First-principles data

## YSnSb₂ (P4/mmm)
PET-OMAD-S (machine-learned potential) results
average volume per atom: 29 A^3/atom

## In₂Al₂SbAs₃ (P4̄m2), +0.75% uniaxial strain along [001]
vdW-DF3-opt2 results
average volume per atom: 27 A^3/atom